DFT results

With DFT (LDA), we obtain for the Pd2Sc2Sn(0001) surface (R-3m) (film 14.7 angstroms in thickness) (remark: doubtful: it includes the strain energy of another functional's geometry) a surface energy of 1.5 J/m2.

Calculations on a neutral Pt antisite on the Fe site (Pt_{Fe}) in Cr2FePt9 (P4/mmm) (48-atom host supercell) with DFT-PBEsol yield a density of states within about 0.4 eV of the Fermi level of 1.139 states/eV per atom, a spin polarisation near the Fermi level of 31.65 %, a net spin moment of the cell of 33.88 μB and a largest spin moment on one atom of 3.322 μB.

With hybrid DFT (HSE06), we obtain for a Fe-for-Pt substitution (Fe_{Pt}) in 1T-PtS2 (Fe doping level: 11.1%) (remark: doubtful: the moment doesn't fit the electron count, so bands are partly filled on this k-mesh) a calculated widest gap near the Fermi level of 0.753 eV, a calculated gap between filled and empty levels of 0.000 eV, a net spin moment of the cell of 1 μB and a largest spin moment on one atom of 1.173 μB. Experimentally, undoped PtS2 (P-3m1) has a band gap of 0.95 eV.

Calculations on BaMnO6SrZr (F-43m) with r²SCAN+SOC (remark: not the ground state) yield a magnetic moment of 0.3 μB/atom.

Calculations on Si substituting for Ge (next to 4 Ge and 4 Sn) in Sn3Ge2 (Cm) (25% Si) with MVS yield a density of states within about 0.4 eV of the Fermi level of 0.367 states/eV per atom.

Calculations on GaAl4As2Sb3 (I-4m2) with r²SCAN-L (remark: doubtful) yield an electron effective mass of 0.21 m_e.

With DFT (r2SCAN), we obtain for Cd2HgSSe2 (Cmc2_1) a formation energy of -0.6 eV/atom.

With DFT-PBEsol, we obtain for the Ag2In3Sn2(110) surface (C2/m) (film 8.4 angstroms in thickness) (remark: doubtful: the cells may differ in a second way, such as a distortion that only some of them made, so their differences needn't come from the stated change) a surface energy of 0.5 J/m2.

Calculations on VIr8Ni2 (C2/m) with PET-OMat-S (machine-learned potential) yield a formation energy of -0.2 eV/atom.

With SevenNet-0 (machine-learned potential), we obtain for the (001) surface of V11Ir (Immm) (6.2 Å film) a surface energy of 2.7 J/m2.

With DFT (LDA), we obtain for a (0001) surface slab of PdRh (~9 Å slab cut parallel to {0001} of the hexagonal parent structure, with Au occupying the outermost Pd sites) a calculated band gap of 0.0 eV.

Calculations on the CoO6SeSr(11-20) surface (P312) (film 7.3 angstroms in thickness) with MACE-MPA-0 (machine-learned potential) yield a surface energy of 0.7 J/m2.

With SCAN, we obtain for Mo5Sn (Cmmm) (remark: doubtful: it includes the strain energy of another functional's geometry) a formation energy of 0.2 eV/atom.

Calculations on the Bi2HgSn(11-20) surface (R-3m) (film 6.6 angstroms in thickness) with hybrid DFT (HSE06) (remark: doubtful) yield a density of states within about 0.2 eV of the Fermi level of 0.342 states/eV per atom.

With hybrid DFT (HSE06), we obtain for AlGa3Mg2O8 (C2/m) a calculated widest gap near the Fermi level of 4.913 eV and a calculated gap between filled and empty levels of 4.913 eV.

Calculations on the MoNbSi(001) surface (Pnma) (film 4.0 angstroms in thickness) with DFT (r2SCAN) yield a density of states within about 0.2 eV of the Fermi level of 0.888 states/eV per atom.

With MACE-MPA-0+D3(BJ) (machine-learned potential), we obtain for a Bi-for-Ge substitution (Bi_{Ge}) in GeS2 (P4_2/nmc) (1 in every 8 substituted) a substitution energy of 0.9 eV.

With PBEsol+DMFT, we obtain for an In-for-Al substitution (In_{Al}) (next to 4 Co and 4 Fe) in Al4CoFe3 (P4/mmm) (1 in every 16 substituted) a largest lasting moment of a d shell in the paramagnet of 0.597 μB and a largest instantaneous moment of a d shell of 1.740 μB.

Calculations on the Cr4Mo(110) surface (I4/m) (film 9.1 angstroms in thickness) with DFT (LDA) yield a work function of 3.7 eV.

Calculations on the CoNiW2(010) surface (C2/m) (film 6.9 angstroms in thickness) with hybrid DFT (HSE06) (remark: doubtful) yield a work function of 3.9 eV.

Calculations on Bi3CN2Sc9 (P-3m1) with optB88-vdW yield a density of states within about 0.4 eV of the Fermi level of 0.850 states/eV per atom.

Calculations on ZrCr3Mo3P4 (P-6m2) with DFT-PBEsol yield a density of 7.343 g/cm³, a mean distance to the nearest neighbour of 2.403 Å, a lattice constant a of 7.345 Å, a lattice constant c of 3.189 Å, a mean distance from Cr to its 4 nearest neighbours of 2.357 Å and a mean distance from Mo to its 4 nearest neighbours of 2.399 Å.

With HSE12, we obtain for GeInTe3 (P-31m) an electron effective mass of 0.38 m_e.

Calculations on Ag substituting for Ti (site 5 of 5) in Zr3Ti5Si8 (Pm) (10% Ag) with DFT-PBEsol yield a density of states within about 0.4 eV of the Fermi level of 0.438 states/eV per atom.